According to r²SCAN+D3(BJ), a sheet of TaMo3Se8 (Cm) (1 layer) has a cleavage energy of 0.5 J m-2.
According to PBEsol, ordered PbS0.6Se0.4 (R-3m, no. 166) has an a of 4.230 Å and a lattice parameter c of 51.79 Å.
At the PBE level, Cs2KScV2O8 (P3m1) shows a ρ_calc of 3.840 g cm⁻³, an average distance from each atom to its closest neighbor of 2.036 Å, an a of 5.926 Å, a lattice parameter c of 8.244 Å, a mean interatomic distance between cesium and its 7 nearest neighbouring atoms of 3.218 Å and a mean interatomic distance between potassium and its 7 nearest neighbouring atoms of 3.012 Å.
At the PBE level, ordered Sr1.5Ca0.5AsH (Fmmm, no. 69) shows a formation energy from the elements of -0.9 eV per atom.
At the PBEsol level, CrB (Cmcm, no. 63) shows a formation energy from the elements of -0.6 eV per atom. In experiments on CrB (Cmcm), the formation enthalpy is -75.4 kJ/mol (orthorhombic).
According to PBEsol, the (11-20) surface of ZnGaInO4 (R3m, no. 160) (8.3 Å thick layer) has an electron affinity (EA) of 4.7 eV.
According to PBEsol, a (0001) film of FeCo2 (about 12 Å thick ({111} on the underlying cubic axes), with Pt for the outermost Co) has a vacuum work function of 5.2 eV.
At the PBE level, the (010) surface of brookite TiO2 (Pbca, no. 61) (9.3 Å thick layer) shows a surface energy σ of 0.8 J m-2. As measured, TiO2 (brookite, Pbca) has a mean surface energy of 1 J/m² (calorimetry).
At the PBE level, Pb substituting for Ti in a sheet of Ti2Cl3Br3 (1 in 8) shows an energy of substitution of 1.5 eV.
According to SevenNet-l3i5 (machine-learned potential), ordered Ga0.5Al0.5N (P3m1, no. 156) has a formation energy from the elements of -1.0 eV per atom.
At the vdW-DF-cx level, a neutral Si monovacancy (site 4 of 4) in Ge2Si (Pm, no. 6) (supercell size: 24 atoms, chemical potential limit: Si-rich) (remark: doubtful: it includes the strain energy of another functional's geometry) shows a formation energy of 2.1 eV.
At the optB88-vdW level, the (100) surface of ordered SrHf0.5Zr0.5O3 (I4/m, no. 87) (5.7 Å thick layer) (remark: doubtful: it includes the strain energy of another functional's geometry) shows a surface energy σ of 1.4 J m-2.
At the PET-OMat-S (machine-learned potential) level, a neutral H interstitial in ZnCd3Se4 (P-43m) (32-atom cell, from the pure elements) shows a formation energy of 1.2 eV.
According to PBE, Pd replacing Ni in Ni2Al3 (R-3m, no. 166) (Pd doping level: 25%) has an average DOS within approximately ±0.4 eV of the Fermi level of 0.636 states/eV per atom.
At the PBEsol level, C replacing P in ordered AlP0.25As0.75 (Pmm2, no. 25) (doped at 1 in 4, biaxially strained by -2.4% in the (001) plane) shows an a of 3.889 Å, a b lattice parameter of 7.780 Å, a lattice parameter c of 5.625 Å, a ⟨d⟩ from the doped site to its 4 NNs of 1.986 Å and a relative variation of the volume per atom of -2.116 %.
According to PBEsol, Cu replacing Co in CoP3 (Im-3, no. 204) (1 of 8 replaced) has an a of 7.676 Å, a ⟨d⟩ from the doped site to its 6 NNs of 2.304 Å and a relative variation of the volume per atom of 1.458 %.
According to PBEsol, the (10-10) surface of Sn3SeTe2 (P-3m1, no. 164) (11.4 Å thick layer) has an average distance from each atom to its closest neighbor of 2.927 Å, a film thickness measured between the outermost atomic centers of 10.19 Å and a separation of the closest pair of atoms of 2.801 Å.
At the PBE+D3(BJ) level, a neutral Se monovacancy in ordered MoS1.75Se0.25 (P3m1, no. 156) (48-atom host supercell, chemical potentials taken from the elemental phases) shows a formation energy of 2.7 eV.
At the LDA level, the (11-20) surface of YNaO2 (R-3m, no. 166) (3.4 Å thick layer) shows an ionization potential (IP) of 4.7 eV.
According to LDA (VWN), the (111) surface of NiSi2 (Fm-3m) (15.7 Å film) (remark: doubtful: it includes the strain energy of another functional's geometry) has a surface energy σ of 1.3 J m-2.
At the rVV10 level, a 2D slab of Cr2VSe2Te4 (C2/m, no. 12) (1-layer) shows a highest spin magnetic moment among all atomic sites of 2.493 Bohr magnetons.
According to PBE, a (111) surface slab of Pt (~12 Å thick) has an average DOS within approximately ±0.2 eV of the Fermi level of 2.085 states/eV per atom.
According to PBE, Co2RhIr (Pmm2) has a ρ_calc of 13.54 g cm⁻³, an average distance from each atom to its closest neighbor of 2.577 Å, an a of 2.667 Å, a b lattice parameter of 4.203 Å, a lattice parameter c of 4.518 Å and a mean interatomic distance between cobalt and its 12 nearest neighbouring atoms of 2.612 Å.
At the PET-MAD-S 1.6 (machine-learned potential) level, MoSiC2 (P63mc, no. 186) shows a wavenumber of the lowest-lying optical phonon at the Brillouin zone centre (negative if imaginary) of 88.82 cm⁻¹.